Computed values

r2SCAN+rVV10 predicts that the reaction Si-C + H2S → Si-SH + H-C of one molecule with one Si-C bond in amorphous SiOCN with 11 at.% H (Si40O40N18C10H14 model) (at one 1.88 Å bond picked as typical, with the attacked Si bonded to 2 O, 1 N and 1 C, and the leaving C to 2 H and 2 Si at angles of 106°, 106° and 129° to the bond, in the product) (remark: the glass is a bond-switching model) has a r(Si_attacked–C_leaving) of 2.81 Å, a r(Si_attacked–S_molecule) of 2.20 Å, a distance between the S of the molecule and the transferred H of 2.74 Å and a distance d(C–H) between the leaving and transferred atoms of 1.09 Å.